LaY3 (P-6m2) (on the lattice of LaSc3) was studied in r2SCAN meta-GGA, where its ρλ perpendicular to the c-axis equals 14.79 10⁻¹⁶ Ω m² and its c-axis resistivity–mean free path product equals 9.850 10⁻¹⁶ Ω m².